SSeTi in P63mc, freestanding sheet, 1 layer | vdW-DF2 | mean density of states in a window of roughly ±0.2 eV centred on E_F: 0.239 states/eV per atom
NbTa2Te6(010) surface in C2/m, 7.2 Å film | PBEsol | mean density of states in a window of roughly ±0.2 eV centred on E_F: 0.553 states/eV per atom
CHf2N2Zr(010) surface in Imm2, 6.9 Å film | WC | mean density of states in a window of roughly ±0.2 eV centred on E_F: 0.279 states/eV per atom
GeLaNi2Si(110) surface in I4mm, 8.2 Å film | PBEsol | mean density of states in a window of roughly ±0.2 eV centred on E_F: 0.678 states/eV per atom
CoFe, film, in (010) orientation,, about 12 Å thick ({110} on the underlying cubic axes), with Mo for the outermost Fe | LDA | mean density of states in a window of roughly ±0.2 eV centred on E_F: 1.372 states/eV per atom | spin polarization ratio near the Fermi energy: -38.22 % | maximum atom-resolved spin moment: 2.475 Bohr magnetons
Mn2NiPd, film, in (110) orientation,, about 8 Å thick (on the ordered crystal's own axes), with V for the outermost Mn | PBE | mean density of states in a window of roughly ±0.2 eV centred on E_F: 1.107 states/eV per atom | spin polarization ratio near the Fermi energy: 47.78 % | maximum atom-resolved spin moment: 3.585 Bohr magnetons
PtSc2Zn(110) surface in Fm-3m, 4.6 Å film | PBEsol | mean density of states in a window of roughly ±0.2 eV centred on E_F: 1.109 states/eV per atom
AlLi3Mo2O6(100) surface in C2/m, 9.0 Å film | PBE | mean density of states in a window of roughly ±0.2 eV centred on E_F: 0.325 states/eV per atom
lautite (AsCuS) in Pnma, (010) face, 7.5 Å film | rSCAN | mean density of states in a window of roughly ±0.2 eV centred on E_F: 0.283 states/eV per atom
MnP, film, in (001) orientation,, about 9 Å thick | RPBE | mean density of states in a window of roughly ±0.2 eV centred on E_F: 0.616 states/eV per atom | spin polarization ratio near the Fermi energy: -40.72 % | maximum atom-resolved spin moment: 2.442 Bohr magnetons
Co2NiSi2V(100) surface in Pmn21, 7.3 Å film | PBE | mean density of states in a window of roughly ±0.2 eV centred on E_F: 0.723 states/eV per atom
L10 CoPt(101) surface in P4/mmm, 6.5 Å film | PBE | mean density of states in a window of roughly ±0.2 eV centred on E_F: 1.131 states/eV per atom | spin polarization ratio near the Fermi energy: -62.07 % | maximum atom-resolved spin moment: 2.004 Bohr magnetons